GGA-PBEsol predicts that Cl diffusion along the coincidence interface of Ir(111) with Si-terminated 3C-SiC(111) (4:3 surface unit cells, twist angle 30°, in-plane strain in SiC of 1.9% and 1.9%) (remark: the same calculation in r2SCAN missed its lab check; an idealized interface) has an E<sub>m</sub>(Cl_Ir–V_Ir) along [-101] of 3.89 eV and an E<sub>m</sub>(Cl_Ir–V_Ir) along [1-21] of 3.89 eV.